CaCu2P2 (P4/nmm, tetragonal); r²SCAN; reflectance at 450 nm 36 %; reflectance at 550 nm 31 %; reflectance at 633 nm 35 %; reflectance at 650 nm 39 %
GeIrTm (Pnma, orthorhombic); r²SCAN; reflectance at 450 nm 42 %; reflectance at 550 nm 42 %; reflectance at 633 nm 43 %; reflectance at 650 nm 44 %
Mo3VZr2 (R-3m, rhombohedral); r²SCAN; reflectance at 450 nm 61 %; reflectance at 550 nm 66 %; reflectance at 633 nm 64 %; reflectance at 650 nm 64 %
GdInPt4 (F-43m, cubic); r²SCAN; reflectance at 450 nm 56 %; reflectance at 550 nm 60 %; reflectance at 633 nm 55 %; reflectance at 650 nm 55 %
InY3 (Immm, orthorhombic); r²SCAN; reflectance at 450 nm 52 %; reflectance at 550 nm 52 %; reflectance at 633 nm 50 %; reflectance at 650 nm 49 %
AlPt4Sn3Y2 (P-4m2, tetragonal); r²SCAN; reflectance at 450 nm 40 %; reflectance at 550 nm 38 %; reflectance at 633 nm 48 %; reflectance at 650 nm 50 %
Au2Bi3Ca3 (Cmcm, orthorhombic); r2SCAN+rVV10; reflectance at 450 nm 50 %; reflectance at 550 nm 52 %; reflectance at 633 nm 48 %; reflectance at 650 nm 47 %
FeMgRh2 (P4/mmm, tetragonal); r²SCAN; reflectance at 450 nm 59 %; reflectance at 550 nm 63 %; reflectance at 633 nm 61 %; reflectance at 650 nm 60 %
Mo3Rh5 (Amm2, orthorhombic); r²SCAN; reflectance at 450 nm 67 %; reflectance at 550 nm 66 %; reflectance at 633 nm 66 %; reflectance at 650 nm 66 %
GaTa3 (I-4, tetragonal); r²SCAN; reflectance at 450 nm 50 %; reflectance at 550 nm 53 %; reflectance at 633 nm 55 %; reflectance at 650 nm 55 %
K3Ag2SnCl9 (P-3m1); r2SCAN+rVV10; reflectance at 450 nm 13 %; reflectance at 550 nm 12 %; reflectance at 633 nm 11 %; reflectance at 650 nm 12 %
Nb9Ni2S6 (P-62m, hexagonal); r²SCAN; reflectance at 450 nm 46 %; reflectance at 550 nm 50 %; reflectance at 633 nm 49 %; reflectance at 650 nm 49 %
SrCaAu2In4 (Amm2); r²SCAN; reflectance at 450 nm 62 %; reflectance at 550 nm 58 %; reflectance at 633 nm 56 %; reflectance at 650 nm 56 %
BaCaSn3 (Cmce, orthorhombic); r²SCAN; reflectance at 450 nm 51 %; reflectance at 550 nm 53 %; reflectance at 633 nm 51 %; reflectance at 650 nm 51 %
Nb5O17Sr5 (Pnnm, orthorhombic); r²SCAN; reflectance at 450 nm 14 %; reflectance at 550 nm 11 %; reflectance at 633 nm 10 %; reflectance at 650 nm 10 %
In5IrLa (P4/mmm, tetragonal); r²SCAN; reflectance at 450 nm 55 %; reflectance at 550 nm 56 %; reflectance at 633 nm 58 %; reflectance at 650 nm 59 %
Ni6PtRh (P4/mmm, tetragonal); r²SCAN; reflectance at 450 nm 70 %; reflectance at 550 nm 70 %; reflectance at 633 nm 70 %; reflectance at 650 nm 70 %
Ag2Al4Au9 (P-3m1, trigonal); r²SCAN; reflectance at 450 nm 63 %; reflectance at 550 nm 77 %; reflectance at 633 nm 81 %; reflectance at 650 nm 81 %
AlNd2Ni2 (Immm, orthorhombic); r²SCAN; reflectance at 450 nm 54 %; reflectance at 550 nm 60 %; reflectance at 633 nm 58 %; reflectance at 650 nm 58 %
PtRhZr6 (R-3, rhombohedral); r²SCAN; reflectance at 450 nm 62 %; reflectance at 550 nm 69 %; reflectance at 633 nm 64 %; reflectance at 650 nm 64 %
Y2Cu3 (Cmcm); r²SCAN; reflectance at 450 nm 41 %; reflectance at 550 nm 66 %; reflectance at 633 nm 73 %; reflectance at 650 nm 74 %
CuLaSn (P63/mmc, hexagonal); r²SCAN; reflectance at 450 nm 39 %; reflectance at 550 nm 40 %; reflectance at 633 nm 45 %; reflectance at 650 nm 46 %
CuNiY2 (Amm2, orthorhombic); r²SCAN; reflectance at 450 nm 52 %; reflectance at 550 nm 57 %; reflectance at 633 nm 56 %; reflectance at 650 nm 57 %
AgCa3O4 (Pm-3m, cubic); r²SCAN; reflectance at 450 nm 4 %; reflectance at 550 nm 1 %; reflectance at 633 nm 14 %; reflectance at 650 nm 25 %
Sc5Rh4Ag (P4/mmm); r²SCAN; reflectance at 450 nm 30 %; reflectance at 550 nm 42 %; reflectance at 633 nm 59 %; reflectance at 650 nm 60 %
InSr4Zn3 (I4/mmm, tetragonal); r²SCAN; reflectance at 450 nm 65 %; reflectance at 550 nm 62 %; reflectance at 633 nm 61 %; reflectance at 650 nm 61 %
Pt2In3 (P-3m1); r²SCAN; reflectance at 450 nm 55 %; reflectance at 550 nm 57 %; reflectance at 633 nm 55 %; reflectance at 650 nm 53 %
Ga3Mg3Pt (C2/m, monoclinic); r²SCAN; reflectance at 450 nm 66 %; reflectance at 550 nm 63 %; reflectance at 633 nm 69 %; reflectance at 650 nm 69 %
Al5Ba2GeSr3 (P-6m2, hexagonal); r²SCAN; reflectance at 450 nm 46 %; reflectance at 550 nm 53 %; reflectance at 633 nm 52 %; reflectance at 650 nm 51 %
AuBaLaSi3 (Fmmm, orthorhombic); r²SCAN; reflectance at 450 nm 42 %; reflectance at 550 nm 48 %; reflectance at 633 nm 43 %; reflectance at 650 nm 42 %
Ag4Au3Sn2 (C2/m, monoclinic); r²SCAN; reflectance at 450 nm 67 %; reflectance at 550 nm 74 %; reflectance at 633 nm 77 %; reflectance at 650 nm 77 %
As2SnSr2 (P4/mbm, tetragonal); r2SCAN+rVV10; reflectance at 450 nm 41 %; reflectance at 550 nm 38 %; reflectance at 633 nm 37 %; reflectance at 650 nm 38 %